Calculated properties

We ran binary-encounter-Bethe (BEB) theory on Hartree-Fock orbitals with an ωB97M-V threshold on gaseous GeClI2 (name: chlorodiiodogermyl radical) (remark: not checked against measurements) and found that its total electron-impact ionization cross section at 70 eV is 16.1 Å², its total electron-impact ionization cross section at 100 eV is 14.8 Å², its total electron-impact ionization cross section at 200 eV is 10.8 Å², its total electron-impact ionization cross section at 500 eV is 5.96 Å² and its total electron-impact ionization cross section at 1000 eV is 3.52 Å². When an extra In atom in amorphous SiO2 of ordinary density, built by bond switching (charge +1, Fermi level at mid-gap, mean over cells' lowest sites) is calculated with HSE06 on r2SCAN geometries (remark: not checked against measurements; the glass is a bond-switching model), the solution energy referenced to the isolated In atom is -2.10 eV. When a Cl atom (in ClMoO2; bonded to Mo) of the adsorbed product of the step N-H* + MoO2Cl2 → N-MoO2Cl* + HCl on GaN(10-10), with one NH2 on each top Ga and one H on each top N (coverage 1.01 per nm²) is calculated with HSE06 ΔSCF on r2SCAN+rVV10 geometries (remark: not checked against measurements; the product may have lower forms), the Cl 2p3/2 CLS vs. Mo-bonded Cl in gas-phase MoO₂Cl₂ is -4.02 eV. When gaseous CHBr (name: bromomethylene) is calculated with ωB97M-V//ωB97X-D3(BJ) (remark: a ground state's spin is unsure), the triplet energy relative to the singlet (without ZPE) is 0.26 eV. When a free-standing [010] NW (diameter 1.65 nm) of NiSi (Pnma, No. 62) (periodic Ni₃₀Si₃₀ cell of 60 atoms, current parallel to the wire, at 300 K) is calculated with PBEsol on rescaled r2SCAN geometries (remark: not checked against measurements; partly reconstructed from the ideal cut), the ballistic conductance at E − E_F = -0.2 eV is 16.3 G₀, the ballistic conductance at E − E_F = -0.1 eV is 16.1 G₀, the ballistic conductance at E − E_F = +0.1 eV is 14.6 G₀ and the ballistic conductance at E − E_F = +0.2 eV is 12.9 G₀. We ran B3LYP-D4/C-PCM on cleavage by HF in water of the Si–N bond of a corner SiF-NH unit in the silicon nitride cage cluster Si₄(NH)₆ with its remaining corners capped by H (plus 3 explicit H2O, etchant conc. 1 M, proceeding associatively) (remark: this method missed its lab check; ωB97M-V's Si-N barriers are far below those from measured etch rates) and found that its Gibbs free energy increase at 25 °C between the two points that define the ωB97M-V barrier is 26.9 kJ mol⁻¹. We ran PBE0-D3(BJ)//ωB97X-D3(BJ) on the gas-phase ion-pair formation e⁻ + dmbd → CH3C(CH2)CCH2⁺ + CH3⁻ + e⁻ (parent molecule: 2,3-dimethyl-1,3-butadiene) (remark: not checked against measurements) and found that its minimum energy thermochemically required for the reaction at 0 K is 11.13 eV. We ran DFT (PBEsol) on a free-standing [100] NW (diameter 0.73 nm) of Co (Fm3̄m, No. 225) (periodic cell of 14 atoms, current parallel to the wire, at 300 K) (remark: not checked against measurements) and found that its G_ball is 5.59 G₀, its Sharvin conductance per unit cross section G_Sh/A is 1.03 ×10¹⁵ S/m², its conductance per unit cross section relative to bulk in the ballistic limit is 0.593, its electrical conductivity normalized to the bulk value for the same constant relaxation time is 0.765 and its relative contribution of the majority spin channel to the total ballistic conductance is 53 %.